compound, space group, method, result
Ca3Ge3H2, Cmcm, r2SCAN+rVV10, "signed spin polarisation of the current (majority +, minority −) 0.0 %; r.m.s. velocity on the Fermi surface 5.96 10⁵ m/s; lowest Drude plasma frequency in any crystal direction 1.00 eV; resistivity–mean free path product 31.9 10⁻¹⁶ Ω m²; ρ × λ (best axis) 20.7 10⁻¹⁶ Ω m²; resistivity–mean free path product along the least favorable axis 267.1 10⁻¹⁶ Ω m²"
Ca3Sb2, P-3m1, r2SCAN, magnetic moment per atom 0.00 μB per atom
orthorhombic NaMgSeCl, Pmc21, HSE06, computed minimum direct band gap 3.71 eV
tetragonal YPSe, P4/nmm, r2SCAN, magnetic moment per atom 0.00 μB per atom
rhombohedral Bi2TeS2, R3m, "r2SCAN+D4, averaged at 300 K", average effective mass of holes 0.807 mₑ
tetragonal ZrSiAs, P4/nmm, r2SCAN, bulk resistivity at room temperature 20.0 μΩ·cm
rhombohedral AgHgSbI6, R3, HSE06 with spin-orbit coupling, valley splitting at the valence band maximum (HSE06) 0.000 meV; difference between the minimum direct gap and the fundamental gap (HSE06+SOC) 0.18 eV
NbSeS2, P-1, r2SCAN+rVV10, crystallographic density Dx 4.87 g/cm³; decomposition energy (negative if stable) 35 meV/atom; energy of cohesion 4.79 eV/atom
orthorhombic LiBiO2, Ibam, r2SCAN, electron effective mass for density of states calculations 1.74 mₑ; electron effective mass in the lightest direction 0.19 mₑ; effective electron mass mn* in the direction of largest mass 18.48 mₑ; interband spacing to the next-higher band at the electron band edge 0.08 eV; DOS effective mass md* for holes 5.83 mₑ; minimum eigenvalue of the hole effective-mass tensor 0.61 mₑ
La2Re2I, P63/mmc, r2SCAN, "Drude plasma frequency calculated with r2SCAN 2.55 eV; r2SCAN square-wire resistivity ρ (w = 8 nm, T = 300 K) 73.4 μΩ·cm; electrical resistivity due to phonon scattering at 77 K, calculated with Ziman's formula and the r2SCAN functional 16.34 μΩ·cm; temperature coefficient of the phonon-limited resistivity at room temperature in r2SCAN 0.35 % per K; r2SCAN Drude scattering time τ at room temperature 8.8 fs; ρ_max/ρ_min over crystal directions 13.82"
Tl2Hg(SeO3)2, R-3m, HSE06, computed band gap Eg 3.30 eV
CuScTe2, P2/m, HSE06+D3, computed minimum direct band gap 0.88 eV; crystallographic density Dx 6.25 g/cm³; decomposition energy (negative if stable) 22 meV/atom